{"compound": "BaYbHf2O6", "space_group": "Pmn2_1, No. 31", "system": "temperature: 300", "method": "Boltzmann equation in r2SCAN", "isotropic average of the lattice thermal conductivity at 300 K at the r2SCAN level [W/(m·K)]": 3.82, "smallest principal value of the lattice thermal conductivity tensor at 300 K from the Boltzmann transport equation with r²SCAN [W/(m·K)]": 3.66, "lattice thermal conductivity anisotropy ratio κ_max/κ_min at 300 K (BTE, r2SCAN)": 1.09, "mean fractional phonon linewidth ⟨Γ/ω⟩ at T = 300 K from r²SCAN [%]": 3.2, "coherence fraction κ_C/(κ_P + κ_C) at 300 K from r2SCAN BTE calculations [%]": 12.30}
{"compound": "SrGa2As2O", "space_group": "R3m, No. 160", "method": "r2SCANh", "formation energy from the elements [eV/atom]": -1.35}
{"compound": "delafossite CuScO2", "space_group": "R-3m", "method": "r2SCAN+U", "remark": "without LO-TO splitting", "highest Γ-point phonon frequency [cm-1]": 693}
{"compound": "K4(O2)F2", "space_group": "C2/m, No. 12", "method": "HSE", "calculated minimum direct band gap [eV]": 4.01}
{"compound": "Zr8Tc", "space_group": "R-3, No. 148", "method": "r²SCAN", "cell volume per atom [A^3/atom]": 22.1}
{"compound": "nitrosyl hexafluorophosphate ((NO)(PF6))", "space_group": "P-1, No. 2", "method": "r2SCAN+rVV10", "bulk modulus K [GPa]": 26}
{"compound": "La2Po5O13", "space_group": "I-4m2, No. 119", "method": "HSE", "calculated minimum direct band gap [eV]": 3.81, "calculated E_gap with SO coupling [eV]": 2.02, "density [g/cc]": 8.71, "energy relative to competing phases [meV per atom]": 150}
{"compound": "PtV2Se6", "space_group": "C2/m, No. 12", "system": "(40-3) surface", "method": "r2SCAN+rVV10", "workfunction [eV]": 5.29}
{"compound": "Co3BO6", "space_group": "Pnma, No. 62", "method": "r²SCAN", "formation energy from the elements [eV/atom]": -1.61}
{"compound": "GaGeO2N", "space_group": "C2/m", "system": "carriers: electrons", "method": "a thermal average over PBEsol's bands (fitted to HSE06's)", "conduction-band conductivity mass m*_σ based on HSE06 band energies [m_0]": 0.267}
{"compound": "Hf4B2BiS", "space_group": "P-6m2, No. 187", "method": "r²SCAN", "calculated band-gap energy [eV]": 0.00}
{"compound": "thorium molybdate (ThMo2O8)", "space_group": "P-3m1, No. 164", "system": "(0001) surface", "method": "r²SCAN", "ionization potential [eV]": 9.14}
{"compound": "Al2GeTe", "space_group": "I-42d, No. 122", "system": "temperature: 300", "method": "HSE", "phonon thermal conductivity in the direction of highest conductivity at 300 K from HSE06 Boltzmann transport calculations [W/(m·K)]": 22.58, "HSE06-BTE average κ_lat at 300 K with no isotope scattering [W/(m·K)]": 23.46, "fractional four-phonon scattering rate Γ_4/Γ_tot of heat-carrying phonons at 300 K from the HSE06 Boltzmann transport equation (BTE) [%]": 8.8, "phonon mean free path at 50% cumulative lattice thermal conductivity at 300 K (BTE, HSE06) [nm]": 339.1, "aa component of the lattice thermal conductivity tensor at 300 K (phonon Boltzmann equation, DFT-HSE06) [W/(m·K)]": 22.58, "lattice thermal conductivity along the b axis at 300 K from the Boltzmann transport equation with HSE06 [W/(m·K)]": 22.58}
{"compound": "Lu2PtC", "space_group": "Cmcm, No. 63", "method": "r2SCAN+rVV10", "net magnetization [μB/atom]": 0.00}
{"compound": "Sb2Te5", "space_group": "P-3m1, No. 164", "method": "rev-vdW-DF2", "cell volume per atom [A^3/atom]": 31.8}
{"compound": "ordered ZnSb1.5As0.5", "space_group": "P4_1, No. 76", "system": "temperature: 900, bands: hse06, carriers: electrons, doping: 19", "method": "r2SCAN's bands fitted to HSE06's (with spin-orbit coupling)", "electronic band gap used (HSE06 hybrid functional, spin-orbit effects included) [eV]": 1.04}
{"compound": "thallium tetrafluoroaluminate (TlAlF4)", "space_group": "P4/mmm, No. 123", "method": "rev-vdW-DF2", "formation energy from the elements [eV/atom]": -3.10}
{"compound": "(C2H6)(CH4)(HCl)2(PCl2F)", "space_group": "P-1", "system": "(1-10) surface", "method": "r2SCAN+rVV10", "surface energy per unit area [J m⁻²]": 0.09}
{"compound": "Cs9AuO", "space_group": "Cmmm, No. 65", "system": "(041) surface", "method": "r²SCAN", "remark": "perhaps lowered by a distortion", "surface energy per unit area [J m⁻²]": 0.07}
{"compound": "SrLaBiTe", "space_group": "P4/mmm, No. 123", "system": "temperature: 300, mass of: Sr, mass: 137.0", "method": "Boltzmann equation in the hybrid HSE06, with Sr's mass set to 137", "⟨κ_l⟩ (300 K, BTE, HSE06, one element assigned a different mass) [W/(m·K)]": 8.22, "lattice thermal conductivity along the most conductive direction at 300 K from the Boltzmann transport equation (HSE06, atomic mass of one element changed) [W/(m·K)]": 8.22, "HSE06 Boltzmann-transport lattice thermal conductivity κ_l along the poorest-conducting direction at 300 K after mass substitution on one element [W/(m·K)]": 8.22, "lattice thermal conductivity anisotropy ratio κ_max/κ_min at 300 K (BTE, HSE06, one element's mass changed)": 1.00, "directionally averaged lattice thermal conductivity of the isotopically pure crystal at 300 K from the Boltzmann transport equation using HSE06, with an altered atomic mass for one element [W/(m·K)]": 8.31, "average phonon linewidth-to-frequency ratio at 300 K from the HSE06 Boltzmann transport equation with the mass of one element altered [%]": 0.84}
{"compound": "Ba3Nb6Si4O26", "space_group": "P31m, No. 157", "method": "r²SCAN", "bulk modulus K [GPa]": 93}
{"compound": "Mg2Al2O5", "space_group": "P-3m1, No. 164", "method": "r²SCAN", "cell volume per atom [A^3/atom]": 10.1}
{"compound": "Pb2MoO4", "space_group": "P-421c", "system": "temperature: 300", "method": "r2SCAN+U", "r2SCAN+U BTE 4ph share of heat-carrying phonon scattering at T = 300 K [%]": 13.7, "Λ_50 (r2SCAN+U phonon BTE, 300 K) [nm]": 47.2}
{"compound": "FeVO3", "space_group": "Pna2_1, No. 33", "method": "r2SCAN+U", "largest atom-resolved magnetic moment [μ_B]": 3.40, "saturation magnetic polarisation J_s [T]": 0.00, "ferromagnetic stabilization energy relative to the lowest competing magnetic order [meV per magnetic atom]": -10, "experimental value": "FeVO3 (phase not stated): saturation moment per atom = 0.03 μB (4.2 K, at 11 kG, weak net moment, vibrating coil magnetometer)"}
{"compound": "PtVO4", "space_group": "I41md", "system": "temperature: 300", "method": "Boltzmann equation in the hybrid HSE06", "HSE06-BTE average phonon linewidth normalized by frequency at 300 K [%]": 1.21, "coherence (tunnelling) conductivity normalised to total κ_L at 300 K (HSE06 + BTE) [%]": 2.23}
{"compound": "Dy9S8F11", "space_group": "Imm2, No. 44", "method": "r2SCAN+rVV10 with independent particles and HSE06's gap, at 589 nm", "remark": "4f levels left out", "birefringence Δn at 589 nm for a photon energy below the direct gap": 0.230, "index of refraction at λ = 589 nm (if hν is below the direct bandgap)": 2.37}
{"compound": "Tc9Ni", "space_group": "Amm2, No. 38", "method": "r²SCAN", "formation energy from the elements [eV/atom]": -0.02}
{"compound": "CrCl2", "space_group": "Pnnm", "method": "r²SCAN", "largest atom-resolved magnetic moment [μ_B]": 3.40, "saturation magnetic polarisation J_s [T]": 0.00, "ferromagnetic stabilization energy relative to the lowest competing magnetic order [meV per magnetic atom]": -9, "experimental value": "ordered moment = 3.86 μB (distorted rutile, for Cr)"}
{"compound": "ZnSb2", "space_group": "P4_32_12, No. 96", "method": "r2SCAN+rVV10", "net magnetization [μB/atom]": 0.00}
{"compound": "BeCl2", "space_group": "I-43m", "system": "(310) surface", "method": "r²SCAN", "surface energy per unit area [J m⁻²]": 0.26}
{"compound": "NaLa2BiSeS", "space_group": "R3m, No. 160", "system": "(11-20) surface", "method": "r2SCAN+rVV10", "surface energy per unit area [J m⁻²]": 0.77}
{"compound": "Zr3GeB4", "space_group": "P-6m2, No. 187", "system": "spin-orbit: if heavy", "method": "r²SCAN", "r2SCAN square-wire resistivity ρ (w = 8 nm, T = 300 K, any SOC correction included) [micro-ohm cm]": 35.5}